Computed values

- Au (110)/InGaP2 (100) [zincblende (110)] junction: r2SCAN+rVV10 minimum atom–atom distance between film and substrate 2.35 angstrom, dipole potential step across the interface 0.418 eV